{"formula": "InGaAl2O6", "sg": "Cm", "xc": "PBEsol", "remark": "doubtful: the cell and its end members may not have kept one structure", "enthalpy of mixing ΔH_mix from the Cm end members GaAlO3 and InAlO3 [meV atom⁻¹]": -26.75}